Calculated properties

formula & symmetry & system & theory & remark & result \\
\hline
TiMoC & R-3m & - & DFT (PBEsol) & - & D(E) averaged from about 0.2 eV below to about 0.2 eV above E$_{F}$ 0.841 states/eV per atom; directionally averaged bare plasma frequency 3.428 eV; bare in-plane plasma frequency ω$_{p}$,ab 3.876 eV; Drude plasma energy ħω_p along the c axis 2.279 eV; mean ρ$_{0}$ × λ over crystal directions 12.12 10⁻¹⁶ Ω m²; product of resistivity and electron mean free path in the ab plane 9.729 10⁻¹⁶ Ω m² \\
BaYAu2 & P4/mmm & on the lattice of BaCaAu2 & AM05 & doubtful & D(E) averaged from about 0.2 eV below to about 0.2 eV above E$_{F}$ 0.727 states/eV per atom; average band velocity magnitude at E$_{F}$ 4.933 10⁵ m/s \\